DFT results

1. amorphous HfO2 with 6.7×10¹⁴ OH/cm², acetic acid adsorbed, 1.19 nm² cell: r2SCAN+rVV10 (remark: one patch of a glass that a learned potential made) shortest oxygen–hafnium distance, from the molecule to the surface 2.34 Å, shortest hydrogen–oxygen distance, from the molecule to the surface 1.51 Å, largest O-H bond stretch on adsorption 7 %, Bader charge of the adsorbate -0.03 e